| crystal | space group | case | observed | theory | result |
|---|---|---|---|---|---|
| tetragonal GeP | - | - | GeP (C2/m): formation enthalpy = -21 kJ/mol (298.15 K) | r²SCAN | formation enthalpy 0.1 eV atom⁻¹ |
| Ca4LaLuGe2N2 | P4/mmm, #123 | 1/1 superlattice | - | LAK | electronic DOS in a window of about ±0.4 eV centered on the Fermi energy 0.053 states/eV per atom |
| Hf2TaNbMn4 | P4/mmm, #123 | 1/1 superlattice | - | PET-OMat-S (machine-learned potential) | bulk elastic modulus 177 GPa |
| LiAu2 | Fd-3m, #227 | - | - | r²SCAN | theoretical energy gap 0.0 eV |